acetylacetone (enol) adsorbed on fluorinated α-Al2O3(0001), with 15.3 bridging F per nm², undissociated, 0.73 molecules/nm² by r²SCAN+rVV10 -> shortest adsorbate-surface O(ads)···Al(surf) contact (non-bonded) 3.42 Å